dissociation of surface-bound cyclo[CH₂CH₂CH₂CH₂CH] into cyclo[CH₂CH₂CH₂CHCH]* and H* on Mo₅Si₃(110) terminated by Si
functional: harmonic transition-state theory on rev-vdW-DF2
remark: this method missed its lab check on barriers
log10 of the forward rate constant in s⁻¹ (200 °C): 3.9
log10 of the forward rate constant in s⁻¹ (300 °C): 5.4
log10 of the forward rate constant in s⁻¹ (400 °C): 6.5
log10 of the backward rate constant in s⁻¹ (300 °C, per site at unit coverages): 0.1